Computed values

1. V_O near the interface of orthorhombic HfO2 with its (100) face on amorphous Al2O3, interface 2, 2.1 Å deep in orthorhombic HfO2, Hf coordination 3: DFT-HSE06 (remark: one site in one model) net magnetic moment (spin only) in charge state +2 0.00 μB, d(Hf–Hf), shortest across the vacancy in the +2 charge state 3.79 Å
2. Al vacancy in the interfacial region of pseudomorphic Al0.5Ga0.5N on GaN(0001), in Al0.5Ga0.5N, 1.0 Å from interface 2 (GaN (000-1), N face, against Al0.5Ga0.5N), 4 N neighbours: DFT-HSE06 (remark: one site in one model; the defect moves or rebonds away from this site) net magnetic moment (spin only) in charge state +4 1 μB, d(N–N), shortest across the vacancy in the +4 charge state 1.26 Å, max. Hirshfeld spin per atom (N, q = +4) 0.75 μB
3. interstitial H near the interface of pseudomorphic Ge on Si(001), d = 6.8 Å into Si from interface 1, 2-fold Si coordination for q = +1, 1-fold for q = -1: DFT-HSE06 (remark: one site in one model) net magnetic moment (spin only) in charge state -1 0.00 μB, length of the shortest bond formed by the H atom, with Si, charge state -1 1.716 Å, IAO charge of the H atom, charge state -1 -0.24 e
4. O vacancy near the interface of a-Al2O3 on In2O3(001) in the bixbyite (Ia-3) structure, 3.0 Å deep in the a-Al2O3 layer measured from interface 1, bonded to 3 Al: DFT-HSE06 (remark: one site in one model) net magnetic moment (spin only) in charge state 0 0.00 μB, d(Al–Al), shortest across the vacancy in the 0 charge state 2.75 Å
5. As vacancy near the interface of Al2O3 on As-terminated GaAs(001), 6.5 Å into the GaAs from interface 1, the upper As-terminated (001) face of GaAs against Al2O3, at a site bonded to 4 Ga: DFT-HSE06 (remark: one site in one model; the defect moves or rebonds away from this site) net magnetic moment (spin only) in charge state -3 0.00 μB, d(Ga–Ga), shortest across the vacancy in the -3 charge state 2.42 Å
6. one F atom on free-standing pristine graphene, where it lands: HSE06-D3(BJ) on r2SCAN+rVV10 geometries (remark: the spin state depends on the k-mesh) M_tot (spin) 1 μB
7. an O vacancy with 2 N in place of 2 O beside it near the interface of amorphous SiO2 on amorphous InGaZnO4 (model 2), 0.5 Å into the amorphous InGaZnO4 from interface 2: DFT-HSE06 (remark: one site in one model; involves a charge at which two N have bonded as N2 or its anion; the defect moves or rebonds away from this site) net magnetic moment (spin only) in charge state +5 1 μB, max. Hirshfeld spin per atom (N, q = +5) 0.49 μB
8. Zr-for-Pt substitution in a freestanding 1T-phase PtSe2 monolayer: DFT-HSE06 (remark: such sites, shapes and spins missed their lab check) total magnetic moment (spin only) in charge state -1 1 μB, nearest-neighbour Zr–Se distance in charge state -1 2.55 Å, Bader charge of the Zr atom in charge state -1 2.05 e
9. interstitial-type F defect near the boundary of non-crystalline HfO2 on non-crystalline InGaZnO4, 5.0 Å into the amorphous InGaZnO4 from interface 2, bonded to 1 In + 1 Zn at charge -1: DFT-HSE06 (remark: one site in one model) net magnetic moment (spin only) in charge state -1 0.00 μB, length of the shortest bond formed by the F atom, with Zn, charge state -1 1.981 Å, IAO charge of the F atom, charge state -1 -0.65 e
10. an O vacancy with added 2 H near the interface of amorphous Al2O3 on β-Ga2O3(-201), 3.3 Å into the β-Ga2O3 from interface 1: DFT-HSE06 (remark: one site in one model) net magnetic moment (spin only) in charge state +1 1 μB, max. Hirshfeld spin per atom (Ga, q = +1) 0.21 μB
11. H atom in an interstitial position near the boundary between orthorhombic Hf0.5Zr0.5O2(100) and amorphous SiO2, depth 6.2 Å in o-Hf0.5Zr0.5O2 (from interface 2), 1 O neighbours at q = +1, 1 Hf + 1 Zr neighbours at q = -1: DFT-HSE06 (remark: one site in one model; the H stays a proton, with its electrons on the stack's own atoms) net magnetic moment (spin only) in charge state 0 1 μB, length of the shortest bond formed by the H atom, with O, charge state 0 1.004 Å, IAO charge of the H atom, charge state 0 0.30 e, max. Hirshfeld spin per atom (Zr, q = 0) 0.41 μB
12. vacant O site near the boundary between non-crystalline ZrO2 and non-crystalline SiO2, 5.7 Å deep in the a-ZrO2 layer measured from interface 2, bonded to 3 Zr: DFT-HSE06 (remark: one site in one model) net magnetic moment (spin only) in charge state -1 1 μB, d(Zr–Zr), shortest across the vacancy in the -1 charge state 3.11 Å, max. Hirshfeld spin per atom (Zr, q = -1) 0.37 μB
13. an O vacancy with added N near the interface of amorphous HfO2 on amorphous InGaZn4O7, 0.2 Å into the amorphous HfO2 from interface 1: DFT-HSE06 (remark: one site in one model) net magnetic moment (spin only) in charge state +4 1 μB, length of the shortest bond formed by the N atom, with O, charge state +4 1.302 Å, IAO charge of the N atom, charge state +4 -0.02 e, max. Hirshfeld spin per atom (N, q = +4) 0.54 μB
14. P_Si + H near the 4H-SiC/SiO2 interface (polar faces), in the 4H-SiC, 5.8 Å away from interface 1 with SiO2, Si face (0001): DFT-HSE06 (remark: one site in one model; the passivant doesn't stay bonded at the defect) net magnetic moment (spin only) in charge state 0 0.00 μB
15. (Si2O)≡Sb in place of (Si2O)≡Si• near the Al2O3/Si(001) interface, d = 0.6 Å into Si, interface 2: lower Si(001)/Al2O3: DFT-HSE06 (remark: one site in one model) net magnetic moment (spin only) in charge state -1 1 μB, length of the shortest bond formed by the Sb atom, with Si, charge state -1 2.543 Å, IAO charge of the Sb atom, charge state -1 0.16 e, max. Hirshfeld spin per atom (Sb, q = -1) 0.60 μB
16. isolated N atom on unsupported monolayer WS2 (1H phase) with one upper-surface S vacancy, at the transition state for permeation: RPBE-D3(0) on r2SCAN+rVV10 geometries (remark: a lower path may be missing) M_tot (spin) 1 μB
17. an As vacancy with added 2 F near the interface of Al2O3 on As-terminated In0.5Ga0.5As(001), 1.1 Å into the In0.5Ga0.5As from interface 1, the upper As-terminated (001) face of In0.5Ga0.5As against Al2O3: DFT-HSE06 (remark: one site in one model) net magnetic moment (spin only) in charge state +1 0.00 μB
18. O vacancy with added F near the SiO2/GaN(1-100) interface, at a depth of 0.7 Å in amorphous SiO2 from interface 1: DFT-HSE06 (remark: one site in one model) net magnetic moment (spin only) in charge state -1 0.00 μB, length of the shortest bond formed by the F atom, with Si, charge state -1 1.622 Å, IAO charge of the F atom, charge state -1 -0.47 e
19. Si dangling bond (backed by three O) after Br addition, near the SiO2/Si(110) interface, at a depth of 4.3 Å in amorphous SiO2 from interface 2: DFT-HSE06 (remark: one site in one model) net magnetic moment (spin only) in charge state 0 0.00 μB, length of the shortest bond formed by the Br atom, with Si, charge state 0 2.156 Å, IAO charge of the Br atom, charge state 0 -0.20 e
20. vacant N site near the interface of Si3N4 on both polar faces of GaN, interface 2, GaN (000-1) (N face)/amorphous Si3N4, d = 2.2 Å into the Si3N4, site bonded to 3 Si atoms: DFT-HSE06 (remark: one site in one model; its rebonding leaves an atom further out short of a bond) net magnetic moment (spin only) in charge state +2 1 μB, d(Si–Si), shortest across the vacancy in the +2 charge state 2.58 Å, max. Hirshfeld spin per atom (Si, q = +2) 0.28 μB
21. In vacancy near the interface of Al2O3 on In-terminated InP(001), at 1.2 Å into InP off interface 1, the cation-terminated InP (001) upper face bordering Al2O3, with bonds to 2 O and 2 P: DFT-HSE06 (remark: one site in one model) net magnetic moment (spin only) in charge state -2 1 μB, d(O–O), shortest across the vacancy in the -2 charge state 2.92 Å, max. Hirshfeld spin per atom (P, q = -2) 0.71 μB
22. interstitial Fe in the Si4O5N2/Si(001) interface region, 0.2 Å into the Si from interface 2, bonded to 1 N + 4 Si at charge +2, bonded to 1 N + 5 Si at charge -1: DFT-HSE06 (remark: one site in one model) net magnetic moment (spin only) in charge state 0 2 μB, length of the shortest bond formed by the Fe atom, with H, charge state 0 1.730 Å, IAO charge of the Fe atom, charge state 0 0.59 e, max. Hirshfeld spin per atom (Fe, q = 0) 2.33 μB
23. N replacing O near the interface of an amorphous Al2O3 layer on amorphous InGaZnO4, interface 2, depth 1.8 Å into a-InGaZnO4, CN(In) = 2, CN(Zn) = 2: DFT-HSE06 (remark: one site in one model) net magnetic moment (spin only) in charge state +2 1 μB, length of the shortest bond formed by the N atom, with O, charge state +2 1.358 Å, IAO charge of the N atom, charge state +2 -0.65 e, max. Hirshfeld spin per atom (N, q = +2) 0.65 μB
24. one N atom on free-standing graphene with a divacancy whose 4 rim atoms each carry one H, where it lands: HSE06-D3(BJ) on r2SCAN+rVV10 geometries (remark: an electronic state is unsure) M_tot (spin) 1 μB, largest opposing on-site moment, absolute value inside the PAW augmentation sphere 0.16 μB, maximum atomic magnetic moment, absolute value integrated over the PAW sphere 0.58 μB
25. V_S + F near the interface of amorphous HfO2 on single-layer MoS2, 1.5 Å from interface 1, on the MoS2 monolayer side: HSE06+D3(BJ) (remark: one site in one model) net magnetic moment (spin only) in charge state -1 0.00 μB, length of the shortest bond formed by the F atom, with Mo, charge state -1 2.115 Å, IAO charge of the F atom, charge state -1 -0.52 e
26. O vacancy with 2 H atoms added near the interface between GeO2 and Ge(001), at a depth of 0.4 Å in amorphous GeO2 from interface 1: DFT-HSE06 (remark: one site in one model) net magnetic moment (spin only) in charge state +1 1 μB, max. Hirshfeld spin per atom (Ge, q = +1) 0.45 μB
27. O vacancy plus F close to the interface between SiO2 and a polar face of Al0.25Ga0.75N, within amorphous SiO2, 1.0 Å from interface 1 (Al0.25Ga0.75N (0001), metal face, against SiO2): DFT-HSE06 (remark: one site in one model) net magnetic moment (spin only) in charge state -1 0.00 μB, length of the shortest bond formed by the F atom, with Si, charge state -1 1.736 Å, IAO charge of the F atom, charge state -1 -0.47 e
28. a Si vacancy near the interface of SiO2 on Si0.75Ge0.25(110) strained to Si, 8.5 Å into the Si0.75Ge0.25 from interface 2, at a site bonded to 1 Ge + 3 Si: DFT-HSE06 (remark: one site in one model) net magnetic moment (spin only) in charge state +1 1 μB, shortest Si–Ge separation across the vacancy, charge state +1 2.89 Å, max. Hirshfeld spin per atom (Si, q = +1) 0.45 μB
29. N_O with added H near the a-Al2O3/a-InGa3Zn2O8 interface, at a depth of 0.2 Å in amorphous InGa3Zn2O8 from interface 1: DFT-HSE06 (remark: one site in one model) net magnetic moment (spin only) in charge state 0 0.00 μB
30. interstitial H near the interface of amorphous Al2O3 on ZnO(11-20), on the a-Al2O3 side, 2.7 Å from interface 1, bonds: 1 O at charge +1, 2 Al at charge -1: DFT-HSE06 (remark: one site in one model) net magnetic moment (spin only) in charge state -1 0.00 μB, length of the shortest bond formed by the H atom, with Al, charge state -1 1.653 Å, IAO charge of the H atom, charge state -1 -0.26 e
31. one C atom on free-standing graphene with a divacancy whose 4 rim atoms are replaced by N and O in turn, where it comes down on the surface: HSE06-D3(BJ) on r2SCAN+rVV10 geometries M_tot (spin) 2 μB
32. V_S + O near the interface of amorphous Al2O3 on single-layer MoS2, 1.5 Å from interface 1, on the MoS2 monolayer side: HSE06+D3(BJ) (remark: one site in one model) net magnetic moment (spin only) in charge state 0 0.00 μB, length of the shortest bond formed by the O atom, with Mo, charge state 0 2.044 Å, IAO charge of the O atom, charge state 0 -0.68 e